LiAgZn2Si2O6(OH)2 (space group P1) was studied in r2SCAN+D4, where its ΔH_f equals -1.95 eV/atom.